SrMg₁₁Pt in C2/m | DFT (r2SCAN) | plasma energy 4.63 eV | Fermi velocity vF (rms) 5.94 ×10⁵ m/s | ρ0 × λ 15.0 ×10⁻¹⁶ Ω m² | minimum plasma frequency 4.37 eV | maximum plasma frequency 4.81 eV | ρ × λ (best axis) 13.9 ×10⁻¹⁶ Ω m²
ErCoIn5 in P4/mmm | DFT (r2SCAN) | plasma energy 4.42 eV | Fermi velocity vF (rms) 7.23 ×10⁵ m/s | ρ0 × λ 18.9 ×10⁻¹⁶ Ω m² | minimum plasma frequency 3.55 eV | maximum plasma frequency 4.80 eV | ρ × λ (best axis) 16.3 ×10⁻¹⁶ Ω m²
LaAg₂Sn₂ in P4/nmm | DFT (r2SCAN) | plasma energy 3.81 eV | Fermi velocity vF (rms) 5.31 ×10⁵ m/s | ρ0 × λ 19.4 ×10⁻¹⁶ Ω m² | minimum plasma frequency 3.05 eV | maximum plasma frequency 4.14 eV | ρ × λ (best axis) 16.9 ×10⁻¹⁶ Ω m²
Ba4Pt3Zn in Pmm2 | DFT (r2SCAN) | plasma energy 2.78 eV | Fermi velocity vF (rms) 4.28 ×10⁵ m/s | ρ0 × λ 30.3 ×10⁻¹⁶ Ω m² | minimum plasma frequency 2.06 eV | maximum plasma frequency 3.46 eV | ρ × λ (best axis) 22.1 ×10⁻¹⁶ Ω m²
CaY2Ge2 in P4/mbm | DFT (r2SCAN) | plasma energy 2.03 eV | Fermi velocity vF (rms) 3.64 ×10⁵ m/s | ρ0 × λ 43.9 ×10⁻¹⁶ Ω m² | minimum plasma frequency 2.01 eV | maximum plasma frequency 2.05 eV | ρ × λ (best axis) 43.9 ×10⁻¹⁶ Ω m²
Y₆Sb₃PSe₂ in C2/m | r²SCAN+rVV10 | plasma energy 3.72 eV | Fermi velocity vF (rms) 6.89 ×10⁵ m/s | ρ0 × λ 25.2 ×10⁻¹⁶ Ω m² | minimum plasma frequency 3.59 eV | maximum plasma frequency 3.84 eV | ρ × λ (best axis) 23.6 ×10⁻¹⁶ Ω m²
LaRhPt₄ in Cmmm | DFT (r2SCAN) | plasma energy 4.32 eV | Fermi velocity vF (rms) 4.92 ×10⁵ m/s | ρ0 × λ 13.8 ×10⁻¹⁶ Ω m² | minimum plasma frequency 3.77 eV | maximum plasma frequency 5.08 eV | ρ × λ (best axis) 9.90 ×10⁻¹⁶ Ω m²
Fe2Rh in Cmmm | DFT (r2SCAN) | plasma energy 4.67 eV | Fermi velocity vF (rms) 7.15 ×10⁵ m/s | ρ0 × λ 20.5 ×10⁻¹⁶ Ω m² | minimum plasma frequency 4.52 eV | maximum plasma frequency 4.80 eV | ρ × λ (best axis) 19.2 ×10⁻¹⁶ Ω m²